{"compound": "H3O⁺-mediated Si–O bond hydrolysis in Si(CH3)2F–OSiH3 (low-k SiCOH cluster model) in aqueous solution", "system": "plus 3 explicit H2O, etchant conc. 1 M, proceeding associatively", "method": "ωB97M-V/C-PCM//B3LYP-D4", "remark": "this method missed its lab check; a structure keeps a stray imaginary mode; probably too high, as the hydronium must stay beside the bond", "ΔG of the adduct intermediate with respect to the separate reactants at 25 °C [kJ mol⁻¹]": 79.0, "relative free energy of TS2 at 25 °C (Si-O cleavage, separated reactants taken as zero) [kJ mol⁻¹]": 79.7}
{"compound": "Si–O bond cleavage in Si(OH)3-OSiH3 (a cluster model of SiO2) by HCl in aqueous solution", "system": "3 additional explicit water molecules, 1 M preassociated etchant, associative pathway", "method": "ωB97M-V/SMD//B3LYP-D4", "remark": "this method missed its lab check; a structure keeps a stray imaginary mode", "ΔG of the adduct intermediate with respect to the separate reactants at 25 °C [kJ mol⁻¹]": 77.2}
{"compound": "acid hydrolysis of the Si–Si bond in the silicon cluster model SiH(SiH3)(OH)-SiH3 by H3O⁺ in aqueous solution", "system": "plus 3 explicit H2O, etchant conc. 1 M, proceeding associatively", "method": "r2SCAN-D4/SMD//B3LYP-D4", "remark": "this method missed its lab check; a structure keeps a stray imaginary mode; probably too high, as the hydronium must stay beside the bond", "ΔG of the adduct intermediate with respect to the separate reactants at 25 °C [kJ mol⁻¹]": 52.2}
{"compound": "hydrolysis of the Ge–Si bond in the SiGe cluster model Ge(SiH3)2F-SiH3 by H2O in aqueous solution", "system": "associative reaction in pure water with 3 more waters included explicitly", "method": "ωB97M-V/SMD//B3LYP-D4", "remark": "this method missed its lab check; a structure keeps a stray imaginary mode", "ΔG of the adduct intermediate with respect to the separate reactants at 25 °C [kJ mol⁻¹]": 12.8}
{"compound": "Si–C acid hydrolysis by H3O⁺(aq) in SiC or SiCO modeled as a Si(OH)3-C(SiH3)3 cluster", "system": "plus 3 explicit H2O, etchant conc. 1 M, proceeding associatively", "method": "ωB97M-V/C-PCM//B3LYP-D4", "remark": "this method missed its lab check; a structure keeps a stray imaginary mode; probably too high, as the hydronium must stay beside the bond", "ΔG of the adduct intermediate with respect to the separate reactants at 25 °C [kJ mol⁻¹]": 93.6}
{"compound": "aqueous-phase HF2⁻ attack cleaving the B–O linkage of a BF2-OSi(OH)3 cluster representing borosilicate glass", "system": "plus 3 explicit H2O, etchant conc. 1 M, proceeding associatively", "method": "r2SCAN-D4/SMD//B3LYP-D4", "remark": "this method missed its lab check", "ΔG of the adduct intermediate with respect to the separate reactants at 25 °C [kJ mol⁻¹]": -78.5, "Gibbs free energy change from the separated reactants to the product complex at 25 °C [kJ mol⁻¹]": -86.4}
{"compound": "In–O bond cleavage in In(OH)2(H2O)-OIn(OH)2(H2O) (a cluster model of In2O3) by HBr in aqueous solution", "system": "extra explicit H2O: 3, etchant: 1 mol/L, preassociated, pathway: metal binds incoming ligand first", "method": "PBE0-D3(BJ)/SMD//B3LYP-D4", "remark": "this method missed its lab check; a structure keeps a stray imaginary mode; includes the metal's uptake of water; the metal may hold too few waters; forms with a further bridge, which can be much lower, were left out", "free energy at 25 °C of the intermediate with the bond unbroken and a new non-aqua ligand on the metal centre, relative to the isolated reactants [kJ mol⁻¹]": -105.4}